Computed values

crystal  space group  system  theory  remark  result
Cd3HgSe3Te  P3m1  -  r2SCAN meta-GGA  -  lowest optical phonon at the zone centre (negative if imaginary) 19.59 cm⁻¹; mean lattice thermal conductivity at 300 K 1.346 W/(m K); lattice thermal conductivity across the c axis at 300 K 1.509 W/(m K); mean lattice thermal conductivity at 300 K with a single isotope of each element 1.356 W/(m K)
Bi₂Se₃  P2₁/m, monoclinic  ε_biax = -4.5% in the (100) plane, all other strains zero  r2SCAN meta-GGA  -  lowest optical phonon at the zone centre (negative if imaginary) 37.79 cm⁻¹
1T-SiTe2  P-3m1  +2.4% biaxial strain in the (0001) plane, other dimensions held  r²SCAN+rVV10  -  lowest optical phonon at the zone centre (negative if imaginary) 75.78 cm⁻¹
NaYSeTe  I2₁2₁2₁, orthorhombic  under biaxial strain of +0.8% in the (001) plane  r2SCAN meta-GGA  -  lowest optical phonon at the zone centre (negative if imaginary) 59.30 cm⁻¹; mean electronic relative permittivity 5.081; long-wavelength refractive index (mean over directions) 2.254
IrRh₄Al₅  P4/m, tetragonal  -  DFT (PBEsol)  -  lowest optical phonon at the zone centre (negative if imaginary) 113.2 cm⁻¹; resistivity from phonons at 300 K (in the basal plane) 5.508 μΩ cm; resistivity from phonons at 300 K (along c) 5.564 μΩ cm; electron-phonon coupling constant λ 0.119; electrons' mean free path at 300 K 52.23 nm
AgAl₃Bi₂Te₂  P4̄m2, tetragonal  -  PET-MAD-S 1.6 (machine-learned potential)  -  lowest optical phonon at the zone centre (negative if imaginary) 34.67 cm⁻¹; mean lattice thermal conductivity at 300 K 4.561 W/(m K); lattice thermal conductivity across the c axis at 300 K 5.521 W/(m K); lattice thermal conductivity along the c axis at 300 K 2.639 W/(m K); mean lattice thermal conductivity at 300 K with a single isotope of each element 4.591 W/(m K)
SnO₂  I4/m, tetragonal  with the lattice vectors of PbO₂  SevenNet-0+D3(BJ) (machine-learned potential)  -  lowest optical phonon at the zone centre (negative if imaginary) 76.89 cm⁻¹
GaAlO2  R-3m  +2.4% uniaxial strain along [1-100]  DFT (PBEsol)  -  lowest optical phonon at the zone centre (negative if imaginary) 103.4 cm⁻¹
NiPt₅Cu₄Ga₂  C2/m, monoclinic  under 8 GPa  MACE-MPA-0 (machine-learned potential)  -  lowest optical phonon at the zone centre (negative if imaginary) 41.61 cm⁻¹
In₂Al₂P₃As  P3m1, trigonal  -  DFT (PBEsol)  -  lowest optical phonon at the zone centre (negative if imaginary) 41.53 cm⁻¹
Ge7C3  Imm2  -  DFT (PBEsol)  -  lowest optical phonon at the zone centre (negative if imaginary) 56.65 cm⁻¹
Ta2NbV3Mn6  Cmmm  +3% biaxial strain in the (010) plane  DFT (PBEsol)  -  lowest optical phonon at the zone centre (negative if imaginary) 108.5 cm⁻¹
LaAuGa₆  P4/mmm, tetragonal  under 10 GPa  DFT (PBEsol)  -  lowest optical phonon at the zone centre (negative if imaginary) 44.13 cm⁻¹
IF₃  Cmc2₁, orthorhombic  -  r²SCAN+D3(BJ)  doubtful  lowest optical phonon at the zone centre (negative if imaginary) 47.41 cm⁻¹
ScInSe₂  P6₃/mmc, hexagonal  ε_biax = +2% in the (0001) plane, all other strains zero  DFT (PBEsol)  -  lowest optical phonon at the zone centre (negative if imaginary) 38.58 cm⁻¹
Au₂ZnSiS₄  Pmn2₁, orthorhombic  ε_biax = -3.6% in the (001) plane, all other strains zero  PET-OMAD-S+D3(BJ) (machine-learned potential)  -  lowest optical phonon at the zone centre (negative if imaginary) 28.28 cm⁻¹
Ir₅RhSi₄  C2/m, monoclinic  under biaxial strain of +1.2% in the (001) plane  PET-OMat-S (machine-learned potential)  -  lowest optical phonon at the zone centre (negative if imaginary) 74.20 cm⁻¹
FrScTe₂  P6₃/mmc, hexagonal  -  PET-MAD-S 1.6 (machine-learned potential)  -  lowest optical phonon at the zone centre (negative if imaginary) 27.22 cm⁻¹
CoI₃  R3̄, rhombohedral  under 3 GPa  r²SCAN+rVV10  -  lowest optical phonon at the zone centre (negative if imaginary) 70.14 cm⁻¹
Ag2P2O7  C2/m  +2.25% shear strain between [001] and [010]  DFT (PBEsol)  -  lowest optical phonon at the zone centre (negative if imaginary) 50.23 cm⁻¹
Mg2HfO4  C2/m  -  r2SCAN meta-GGA  -  lowest optical phonon at the zone centre (negative if imaginary) 140.8 cm⁻¹; mean electronic relative permittivity 3.202; long-wavelength refractive index (mean over directions) 1.789
Pb₃Mg₃Se₅Te  P3m1, trigonal  with the lattice vectors of Cd₃Mg₃Se₅Te  DFT (PBEsol)  -  lowest optical phonon at the zone centre (negative if imaginary) -37.58 cm⁻¹
Ga2AlSbTe3  Cm  -  PET-OMAD-S (machine-learned potential)  -  lowest optical phonon at the zone centre (negative if imaginary) 31.17 cm⁻¹
PtNiGeSi  Pmm2  -  HSE06 hybrid DFT  -  lowest optical phonon at the zone centre (negative if imaginary) 122.8 cm⁻¹